First-principles data

With HISS, we obtain for interstitial oxygen near the interface between amorphous HfO2 and the underlying amorphous In2O3 (1.1 Å into the amorphous In2O3 from interface 2, bonded to 2 In + 1 O at charge +2, bonded to 1 Hf + 3 In at charge -2) (remark: one site in one model; the glass itself may hold the carrier; includes a wider rearrangement of the stack; the defect moves or rebonds away from this site; not converged with the cell's size; the same calculation in HSE06 missed its lab check) a thermodynamic charge-state transition energy (0/-2) measured from the valence band top of amorphous In2O3 of 2.43 eV.